Sr2Mg4Sn3Bi intermetallic (P-4m2, #115) by r²SCAN -> enthalpy of formation -0.5 eV atom⁻¹
Hf4ZrTi3 intermetallic (Pmm2, #25) by r²SCAN -> enthalpy of formation 0.0 eV atom⁻¹
calcium nickel platinum germanide (CaNiPtGe2) (I-4m2, #119) by r²SCAN -> enthalpy of formation -0.7 eV atom⁻¹
CoPt9Sn2 (P4/mmm) by r²SCAN -> enthalpy of formation -0.3 eV atom⁻¹
strontium palladium germanide (SrPdGe2) (R-3m, #166) by r²SCAN -> enthalpy of formation -0.7 eV atom⁻¹
UOBr4 (I4/m, #87) by r²SCAN+rVV10 -> enthalpy of formation -1.7 eV atom⁻¹
Nb5Mo4Ni (P4/mmm) by r²SCAN -> enthalpy of formation -0.1 eV atom⁻¹
La2Mg4AgAu intermetallic (Amm2, #38) by r²SCAN -> enthalpy of formation -0.4 eV atom⁻¹
scandium iridium boride (ScIr3B) (Pm-3m, #221) by r²SCAN -> enthalpy of formation -0.7 eV atom⁻¹
Ca3Mg3InGa2 intermetallic (P-62m, #189) by r²SCAN -> enthalpy of formation -0.4 eV atom⁻¹
Sc6AuGa5 intermetallic (Cmmm, #65) by r²SCAN -> enthalpy of formation -0.7 eV atom⁻¹
lithium chromium vanadium oxide (Li2CrVO4) (P2/m, #10) by r²SCAN+U -> enthalpy of formation -2.4 eV atom⁻¹
GaPoI (Pnnm, #58) by r²SCAN+rVV10 -> enthalpy of formation -0.4 eV atom⁻¹
Pd3NiTiZr2As4 (Pm, #6) by r²SCAN -> enthalpy of formation -0.8 eV atom⁻¹
KLiTlF5 (C2/c) by r²SCAN -> enthalpy of formation -2.6 eV atom⁻¹
VIrB3 (Cmcm) by r²SCAN -> enthalpy of formation -0.5 eV atom⁻¹
BAsSe4 (I-4) by r²SCAN+rVV10 -> enthalpy of formation -0.1 eV atom⁻¹
SrCo2(PO4)2·2H2O (C2/m, #12) by r²SCAN+U -> enthalpy of formation -2.0 eV atom⁻¹
Sc3Ag2Ga3 intermetallic (Cmcm, #63) by r²SCAN -> enthalpy of formation -0.5 eV atom⁻¹
holmium copper oxide (Ho2Cu2O5) (Pna21, #33) by r²SCAN+U -> enthalpy of formation -2.6 eV atom⁻¹
C14H12F2MnO6 (P21/c, #14) by r²SCAN+rVV10 -> enthalpy of formation -0.6 eV atom⁻¹
C12H21NO2 (Cc, #9) by r²SCAN+rVV10 -> enthalpy of formation -0.2 eV atom⁻¹
manganese platinum germanide (Mn2Pt5Ge) (Pbam, #55) by r²SCAN -> enthalpy of formation -0.6 eV atom⁻¹
Li6NClF2 (C2/m) by r²SCAN -> enthalpy of formation -1.8 eV atom⁻¹